First-principles data

1. thorium oxytelluride (ThOTe) (P4/nmm), temperature: 600, bands: hse06: Boltzmann transport with scattering in proportion to the density of states (r2SCAN's bands fitted to HSE06's, with spin-orbit coupling) Seebeck coefficient S at 600 K and zero doping for a scattering rate proportional to the density of states 132 μV K⁻¹